Computed values

* m-HfO2, vacancy-Si pair (VO–SiHf), charge 0, at a 3-fold site of O, C1 symmetry: r²SCAN mean distance from Si to 2 O neighbours (for the defect's Si) 1.713 Å, net spin moment 0 μB